Calculations on Ge replacing Sb (site 5 of 5) in In7P2Sb5 in P1, triclinic (1/10 substitution) with hybrid DFT (HSE06) (remark: doubtful: it includes the strain energy of another functional's geometry) yield a ΔE_sub of 1.05 eV.